r²SCAN predicts that a Ga atom (bonded to 5 O at 1.89 to 1.99 Å) in a-InGaZnO₄ (cooling rate 3 K/ps) (defect-free, quenched sample 8) (remark: such values missed their lab check; a learned potential made the glass) has a quadrupole coupling C_Q of ⁷¹Ga of 4.3 MHz and a field-gradient asymmetry η of 0.30.